Calculations on arsenic replacing titanium in PZT 50/50 (Pb2ZrTiO6) [R3m, rhombohedral] with r2SCAN yield a distance from the As atom to its nearest neighbour, O (charge +1) of 1.83 Å, a displacement of the As atom from the lattice site (charge +1) of 0.10 Å, a distance from the As atom to its nearest neighbour, O (charge -1) of 1.84 Å and a displacement of the As atom from the lattice site (charge -1) of 0.29 Å.
Calculations on an interstitial arsenic atom in anatase titanium dioxide with HSE06 (remark: this charge state isn't settled) yield a distance from the As atom to its nearest neighbour, O (charge +5) of 1.71 Å and a distance from the As atom to its nearest neighbour, O (charge +3) of 1.79 Å.
Calculations on interstitial As in cubic Sc2O3 [Ia-3] with HSE06 yield a distance from the As atom to its nearest neighbour, O (charge +5) of 1.84 Å, a distance from the As atom to its nearest neighbour, O (charge +3) of 1.77 Å and a distance from the As atom to its nearest neighbour, O (charge +1) of 2.04 Å.
With HSE06, we obtain for arsenic replacing titanium in cubic strontium titanate [Pm-3m, cubic] (remark: this charge state isn't settled) a distance from the As atom to its nearest neighbour, O (charge +1) of 1.85 Å, a displacement of the As atom from the lattice site (charge +1) of 0.00 Å, a distance from the As atom to its nearest neighbour, O (charge -1) of 1.84 Å and a displacement of the As atom from the lattice site (charge -1) of 0.25 Å.
Calculations on an interstitial arsenic atom in t-hafnium oxide with HSE06 (remark: this charge state isn't settled) yield a distance from the As atom to its nearest neighbour, O (charge +5) of 1.67 Å, a distance from the As atom to its nearest neighbour, O (charge +4) of 1.75 Å, a distance from the As atom to its nearest neighbour, O (charge +3) of 1.75 Å, a distance from the As atom to its nearest neighbour, O (charge -1) of 1.84 Å and a distance from the As atom to its nearest neighbour, Hf (charge -3) of 2.58 Å.
Calculations on arsenic replacing barium in rhombohedral barium titanate with HSE06 (remark: this charge state isn't settled) yield a distance from the As atom to its nearest neighbour, O (charge +3) of 1.73 Å, a displacement of the As atom from the lattice site (charge +3) of 1.51 Å, a distance from the As atom to its nearest neighbour, O (charge +1) of 1.82 Å and a displacement of the As atom from the lattice site (charge +1) of 0.99 Å.
With HSE06, we obtain for As on O's site in bixbyite In2O3 [Ia-3] a distance from the As atom to its nearest neighbour, O (charge +5) of 1.74 Å, a displacement of the As atom from the lattice site (charge +5) of 1.72 Å, a distance from the As atom to its nearest neighbour, O (charge +3) of 1.80 Å, a displacement of the As atom from the lattice site (charge +3) of 1.73 Å, a distance from the As atom to its nearest neighbour, O (charge +1) of 1.85 Å and a displacement of the As atom from the lattice site (charge +1) of 0.95 Å.
Calculations on As on Ce's site in ceria (CeO2) [Fm-3m] with HSE06 (remark: this charge state isn't settled) yield a distance from the As atom to its nearest neighbour, O (charge +1) of 1.72 Å, a displacement of the As atom from the lattice site (charge +1) of 0.00 Å, a distance from the As atom to its nearest neighbour, O (charge 0) of 1.72 Å, a displacement of the As atom from the lattice site (charge 0) of 0.00 Å, a distance from the As atom to its nearest neighbour, O (charge -1) of 1.95 Å and a displacement of the As atom from the lattice site (charge -1) of 0.58 Å.
Calculations on arsenic replacing tantalum in ferroelectric lithium tantalate with DD-RSH-CAM (remark: this charge state isn't settled) yield a distance from the As atom to its nearest neighbour, O (charge +2) of 1.75 Å and a displacement of the As atom from the lattice site (charge +2) of 0.31 Å.
With DD-RSH-CAM, we obtain for arsenic replacing oxygen in hexagonal germanium dioxide a distance from the As atom to its nearest neighbour, O (charge +5) of 1.85 Å, a displacement of the As atom from the lattice site (charge +5) of 1.82 Å, a distance from the As atom to its nearest neighbour, O (charge +4) of 1.85 Å, a displacement of the As atom from the lattice site (charge +4) of 1.85 Å, a distance from the As atom to its nearest neighbour, O (charge +3) of 1.68 Å and a displacement of the As atom from the lattice site (charge +3) of 1.64 Å.
With DD-RSH-CAM, we obtain for an interstitial arsenic atom in hexagonal lanthanum oxide (remark: this charge state isn't settled) a distance from the As atom to its nearest neighbour, O (charge +5) of 1.85 Å, a distance from the As atom to its nearest neighbour, O (charge +3) of 1.75 Å, a distance from the As atom to its nearest neighbour, O (charge -1) of 1.80 Å and a distance from the As atom to its nearest neighbour, La (charge -3) of 2.75 Å.
With HSE06, we obtain for arsenic replacing oxygen in tetragonal lead titanate (site 1b, first coordination shell 1 × Ti, average site–Ti distance 1.76 Å) a distance from the As atom to its nearest neighbour, O (charge +5) of 1.74 Å, a displacement of the As atom from the lattice site (charge +5) of 1.88 Å, a distance from the As atom to its nearest neighbour, O (charge +3) of 1.82 Å, a displacement of the As atom from the lattice site (charge +3) of 1.16 Å, a distance from the As atom to its nearest neighbour, Ti (charge -1) of 2.33 Å and a displacement of the As atom from the lattice site (charge -1) of 0.10 Å.